- AlVBO₅ (P2₁/c, No. 14): r2SCAN+U formation energy -2.79 eV/atom
- Mn₄AsPo₃ (P-6m2, No. 187): DFT-r2SCAN formation energy -0.25 eV/atom
- BaCr5Fe3 (P-3m1): DFT-r2SCAN formation energy 0.18 eV/atom
- TiTaN₃ (Ibca, No. 73): r2SCANh formation energy -1.46 eV/atom
- YCrNbO₇ (R3m, No. 160): r2SCAN+rVV10 formation energy -2.60 eV/atom
- Sc₅Co₂Pd₄Sn₂Sb₃ (I-4m2, No. 119): DFT-r2SCAN formation energy -0.89 eV/atom
- rutile-type ZrO₂, nonmagnetic calculation: DFT-r2SCAN formation energy -3.68 eV/atom [measured: ZrO2 (phase not stated): formation enthalpy -1095 kJ/mol (298 K)]
- Fe₃CoB₃ (C2/m, No. 12): DFT-r2SCAN formation energy -0.25 eV/atom
- LiAsSe2 (Pc): r2SCAN+rVV10 formation energy -0.64 eV/atom
- SrTiC (P6₃/mmc, No. 194): DFT-r2SCAN formation energy 0.06 eV/atom
- Na₃HfRuO₆ (R-3c, No. 167): DFT-r2SCAN formation energy -2.07 eV/atom
- Ti₂CrSn₄ (C2/m, No. 12): DFT-r2SCAN formation energy -0.13 eV/atom
- Ta₂ReOs₃Al₂ (Pn-3m, No. 224): DFT-r2SCAN formation energy -0.55 eV/atom
- IrAsS₃ (P6₃mc, No. 186): r2SCAN+rVV10 formation energy -0.22 eV/atom
- Re₃OsN (P-6m2, No. 187): DFT-r2SCAN formation energy -0.07 eV/atom
- CsRb₂Na₂SiP₃ (Cmce, No. 64): LAK formation energy -0.53 eV/atom
- MoSn₃As₆ (P2₁, No. 4): r2SCAN+rVV10 formation energy -0.08 eV/atom
- LaGaO₃ (R-3, No. 148), nonmagnetic calculation: DFT-r2SCAN formation energy -2.74 eV/atom
- Sc₃In₂N₅ (P-3m1, No. 164): DFT-r2SCAN formation energy -1.27 eV/atom
- TiSnSi (P2₁/m, No. 11): DFT-r2SCAN formation energy -0.45 eV/atom
- gamma′-Fe₃PtN: DFT-r2SCAN formation energy -0.22 eV/atom
- CuSiO (C2, No. 5): DFT-r2SCAN formation energy -1.46 eV/atom
- PmScSiO5 (C2/c): DFT-r2SCAN formation energy -3.50 eV/atom
- TeS2 (P-3m1): r2SCAN+D4 formation energy 0.10 eV/atom